vdW-DF2 predicts that VTiO4(010) surface (Cmmm) (6.6 Å film) has a max. atomic spin moment ms of 0.984 Bohr magnetons. r2SCAN gives SnCuAg (I4/mmm) (remark: without LO-TO splitting) a highest-frequency Γ mode without LO–TO splitting of 176 cm⁻¹. PBE predicts that Hf5C2N3(110) surface (I4/mmm) (4.5 Å film) has a density of electronic states g(E) within roughly 0.2 eV on either side of the Fermi level of 0.372 states/eV per atom. PET-MAD-S 1.6 (machine-learned potential) predicts that GaIn2Cu3S3Se3 (P31m) has a polycrystalline shear modulus in the Voigt-Reuss-Hill approximation of 21.52 GPa, an E_Hill of 58.07 GPa, an ω_max(Γ) of the simulation cell of 297.5 cm⁻¹, an energy relative to the composition-weighted average of CuInSSe and CuGaSSe in their P3m1 forms of -6.533 meV per atom, a Poisson's ratio (Voigt–Reuss–Hill average) of 0.350 and a longitudinal wave speed cL in a polycrystal of 4.253 km/s. rev-vdW-DF2 gives the Ge_Te^0 defect (next to 3 Sc) in Ge2Sc2Te5 (P-3m1) (36-atom cell) a mean outward NN displacement Δr around the defect of 0.102 Å and a maximum host-atom displacement of 0.115 Å. LAK gives HfSnO4(100) surface (Cmmm) (6.8 Å film) a valence band maximum below the vacuum level of 8.02 eV. PBEsol predicts that Sn substituting for Si in Zr4Co7Si6 (Im-3m) (16.7% Sn) has a length of lattice vector a of 7.754 Å, a mean dopant–neighbour distance over the 10 closest atoms of 2.743 Å and a volumetric strain based on volume per atom of 3.857 %. PBE predicts that TiMgO3 (C2/m) has an ω_max(Γ) of the simulation cell of 819.1 cm⁻¹. PET-OMat-S (machine-learned potential) gives ordered NiGe0.5Si0.5 (P21) a ΔEf of -0.26 eV atom⁻¹. PBE gives Al2PAs (R3m) a length of lattice vector a of 3.975 Å, a c lattice constant of 19.48 Å, a crystallographic density Dx of 2.987 g cm⁻³, an average nearest-neighbour interatomic distance of 2.412 Å and an average distance from P to its 4 nearest neighbors of 2.410 Å. r2SCAN predicts that AgZn2Sr(110) surface (P4/mmm) (7.3 Å film) has a specific surface energy of 0.43 J m-2. PBEsol predicts that the V_Zr^0 defect in CuZrTa (I4mm) (27-atom cell) has a density of electronic states g(E) within roughly 0.4 eV on either side of the Fermi level of 0.900 states/eV per atom.